Q: What does PBEsol ΔSCF on r2SCAN+rVV10 geometries give for a surface Cu atom (bonded to 9 Cu, and to S of the adsorbate; 0.1 Å above the adsorbate-free surface's top heavy atom) beside intact adsorbed EtSH on bare Cu(111) slab (areal coverage of 1.14 per square nanometer) (remark: its lab check passed, but had no case like this)?
A: The core-level Cu 2p3/2 binding energy (from the Fermi level, calibrated to one measured line) is 932.80 eV and the core-level Cu 2p3/2 binding-energy shift (relative to the substrate's own line) is -0.01 eV.